DFT results

Formula	Symmetry	Theory	Result
Ba$_2$Rh$_3$Ir$_2$B$_4$	Fmmm, No. 69	r2SCAN meta-GGA	ε″ (interband, 3 eV) 11; ε″ (interband, 5 eV) 9.1
AuGaS$_2$	R$\bar{3}$m, No. 166	r2SCAN meta-GGA	d$_{NN}$(Au–S) 2.29 Å; d$_{NN}$(Ga–S) 2.45 Å
Y$_5$Mg$_4$Ru	P4/mmm, No. 123	r2SCAN meta-GGA	orbital-resolved DOS at E$_F$ for Y 4d (eV⁻¹ per Y atom) 1.11; orbital-resolved DOS at E$_F$ for Ru 4d (eV⁻¹ per Ru atom) 0.32
Ta$_8$Tc	I4/mmm, No. 139	r2SCAN meta-GGA	DOS at the Fermi level 0.91 per eV per atom
PdCuZn6	R-3m	r2SCAN meta-GGA	plasma frequency 8.62 eV; √⟨v_F²⟩ 13.4 ×10⁵ m/s; bulk resistivity × electron mean free path 8.99 ×10⁻¹⁶ Ω m²; ħω_p,min 8.23 eV; maximum Drude plasma frequency 8.81 eV; best-axis ρλ 8.60 ×10⁻¹⁶ Ω m²
CuAl	Pm$\bar{3}$m, No. 221	r2SCAN meta-GGA	C$_{abs}$/V of a small sphere in water (400–700 nm) 7.3 μm²/μm³; C$_{abs}$/V of a small sphere in water (700–1350 nm) 2.5 μm²/μm³
CsK$_2$InBr$_6$	R3, No. 146	r2SCAN+rVV10	m$_n$* parallel to the (001) plane 0.95 m0; conduction-band effective mass along c 0.88 m0
MgZr(PO$_4$)$_2$·4H$_2$O	P$\bar{1}$, No. 2	r2SCAN meta-GGA	electron occupation of the 2p subshell per oxygen atom 5.1; occupied O 2p band center relative to the valence band maximum -2.91 eV
FeCoPd$_3$	P2$_1$/m, No. 11	r2SCAN meta-GGA	average Bader charge of Fe 0.75 e; average Bader charge of Co 0.34 e; average Bader charge of Pd -0.36 e
KCoInCl$_6$	C2, No. 5	r2SCAN+U+rVV10 shifted to the HSE06 gap	n(0) 1.72; optical permittivity ε$_{opt}$ 2.97; n at 589 nm 1.75; zero-frequency electronic birefringence Δn(0) 0.024; Δn(589 nm) 0.027; constringence 38
In$_2$Nb$_3$S$_6$	R32, No. 155	r2SCAN+rVV10	real relative permittivity (n² − k²) at 633 nm 8.7; Im(ε) at 633 nm 11
ZrFe$_5$Al$_7$	Imm2, No. 44	r2SCAN meta-GGA	magnetic moment at the Zr site -0.18 μB